RPBE gives a single Ti adatom at an A step (with a square microfacet) of Co(0001) a minimum Co distance at the step's foot of 2.36 angstrom, a Bader partial charge at the base of the step of 1.04 e and an absolute Hirshfeld spin magnetic moment at the base of the step of 1.13 μB.

r2SCAN+rVV10 predicts that a single Sb adatom on bare CoSi2(111), ending in a Si-Co-Si trilayer has a nearest Co neighbor distance in the transition-state geometry of the most favorable hop of 2.57 angstrom, a perpendicular height at the transition state for the most favourable hop, referenced to the clean surface's highest atom of 1.76 angstrom, an atoms-in-molecules (AIM) charge at the saddle point of the minimum-barrier hop of 0.19 e and an absolute value of the Hirshfeld-projected spin moment on the adatom, easiest-hop TS of 0.00 μB.